{"compound": "C2H4N2S2", "space_group": "P21/c", "method": "r2SCAN+D3(BJ)", "mean distance from the S site to its first shell of neighbours [Å]": 1.654}
{"compound": "Cd2BaCs2S4", "space_group": "C2/m", "method": "HSE06", "mean distance from the S site to its first shell of neighbours [Å]": 2.600}